r²SCAN+rVV10 run on AlNaBrCl3 [Cm] (remark: without LO-TO splitting) finished: ω_max(Γ) = 484 1/cm
r2SCAN meta-GGA run on MoW2Rb6O12 [Fddd] (remark: without LO-TO splitting) finished: ω_max(Γ) = 937 1/cm
r2SCAN meta-GGA run on ZnSrF4 [Cmc21] (remark: without LO-TO splitting) finished: ω_max(Γ) = 482 1/cm
r2SCAN meta-GGA run on CuTlS [P4/nmm] (remark: without LO-TO splitting) finished: ω_max(Γ) = 268 1/cm
r2SCAN meta-GGA run on YB7O12 [P-3] (remark: without LO-TO splitting) finished: ω_max(Γ) = 1583 1/cm
r2SCAN meta-GGA run on Cs2LaI3Br2 [Cmcm] (remark: without LO-TO splitting) finished: ω_max(Γ) = 148 1/cm
HSE06 hybrid DFT run on TiRaO3 [P63/mmc] (remark: without LO-TO splitting) finished: ω_max(Γ) = 695 1/cm
r2SCAN meta-GGA run on ZrSrN2 [R-3m] (remark: without LO-TO splitting) finished: ω_max(Γ) = 598 1/cm
r²SCAN+rVV10 run on AlBeBaI7 [P1] (remark: without LO-TO splitting) finished: ω_max(Γ) = 477 1/cm
r²SCAN+rVV10 run on LuLiTe2 [P3m1] (remark: without LO-TO splitting) finished: ω_max(Γ) = 342 1/cm
r²SCAN+rVV10 run on matlockite-type calcium fluoride bromide (remark: without LO-TO splitting) finished: ω_max(Γ) = 355 1/cm
HSE06 hybrid DFT run on Ca2RaF6 [Immm] (remark: without LO-TO splitting) finished: ω_max(Γ) = 369 1/cm
r²SCAN+rVV10 run on calcite-type aluminium orthoborate (remark: without LO-TO splitting) finished: ω_max(Γ) = 1271 1/cm
r²SCAN+rVV10 run on lutetium oxide fluoride (LuOF) [R-3m] (remark: without LO-TO splitting) finished: ω_max(Γ) = 538 1/cm
r2SCAN meta-GGA run on Li2TiN2 [P-3m1] (remark: without LO-TO splitting) finished: ω_max(Γ) = 699 1/cm
r2SCAN meta-GGA run on aluminium arsenite (AlAsO3) [Pnma] (remark: without LO-TO splitting) finished: ω_max(Γ) = 701 1/cm
r²SCAN+D4 run on ZrS2C2N2Cl2 [P-1] (remark: without LO-TO splitting) finished: ω_max(Γ) = 2097 1/cm
r²SCAN+rVV10 run on Li3TlCl6 [R3] (remark: without LO-TO splitting) finished: ω_max(Γ) = 293 1/cm
r²SCAN+rVV10 run on Li2PdS2 [Immm] (remark: without LO-TO splitting) finished: ω_max(Γ) = 483 1/cm
r2SCAN meta-GGA run on Rb2NaScF6 [Fm-3m] (remark: without LO-TO splitting) finished: ω_max(Γ) = 516 1/cm
r²SCAN+D4 run on VCO4 [Cmm2] (remark: without LO-TO splitting) finished: ω_max(Γ) = 1706 1/cm
r2SCAN meta-GGA run on ReLi5N4 [Pmmn] (remark: without LO-TO splitting) finished: ω_max(Γ) = 963 1/cm
r²SCAN+rVV10 run on BiPb2NaTe4 [P2/m] (remark: without LO-TO splitting) finished: ω_max(Γ) = 167 1/cm
r2SCAN meta-GGA run on PbAgO2 [C2/m] (remark: without LO-TO splitting) finished: ω_max(Γ) = 542 1/cm